We ran r2SCAN on Hf₂Tl₂N (P3̄m1, trigonal) and found that its magnetization M is 0.00 μB/atom.

We ran r2SCAN on YPd₅Hg₄ (I4/mmm, tetragonal) and found that its magnetization M is 0.00 μB/atom.

We ran r2SCAN on Ba₃Zr₂O₇ (I4/mmm, tetragonal) and found that its magnetization M is 0.00 μB/atom.

When TlGa₂₆SbAs₂₆ (F4̄3m, cubic) is calculated with r²SCANh, the magnetization M is 0.00 μB/atom.

When KMo2O4 (C2/c) is calculated with r2SCAN, the magnetization M is 0.00 μB/atom.

When NaReO₃ (Pm3̄m, cubic) is calculated with PBEsol, the magnetization M is 0.00 μB/atom.

When CaCu₂O₄ (I4₁/a, tetragonal) is calculated with r2SCAN, the magnetization M is 0.00 μB/atom.

We ran r²SCAN+rVV10 on Pr₃NiCl₃ (I4₁32, cubic) (remark: 4f moments left out) and found that its magnetization M is 0.00 μB/atom.

When Y₇AlSi₈O₂₈ (C2, monoclinic) is calculated with PBE0, the magnetization M is 0.00 μB/atom.

When ScAl2Ge2 (P-3m1) is calculated with r2SCAN, the magnetization M is 0.00 μB/atom.

When KBa₂NbO₄(O₂) (C2/c, monoclinic) is calculated with r2SCAN, the magnetization M is 0.00 μB/atom.

We ran r²SCAN+rVV10 on ScOF (scandium oxyfluoride) (P4₂/m, tetragonal) and found that its magnetization M is 0.00 μB/atom.

When CsNb₅W₄Si₁₈N₃₆ (P6̄, hexagonal) is calculated with PBEsol, the magnetization M is 0.00 μB/atom.

We ran r²SCAN+rVV10 on InNbO2 (P-6m2) and found that its magnetization M is 0.00 μB/atom.

We ran r2SCAN on MgHf2ZnAl8 (I-4m2) and found that its magnetization M is 0.00 μB/atom.

We ran r2SCAN on Ba₁₅Ru₃O₁₉ (Pmmm, orthorhombic) (remark: the magnetic order is undecided) and found that its magnetization M is 0.16 μB/atom.